Calculated properties

intermetallic TaMoCo5Al in Amm2 by HSE06 => density of states within about 0.4 eV of the Fermi level 0.500 states/eV per atom
intermetallic CrIr3 in Pm-3m, Nb atom occupying an Ir lattice site (NbIr), 8.33% Nb doping by r2SCAN => density of states within about 0.4 eV of the Fermi level 0.723 states/eV per atom, spin polarisation near the Fermi level 30.38 %, net spin moment of the cell 6.803 μB, largest spin moment on one atom 2.546 μB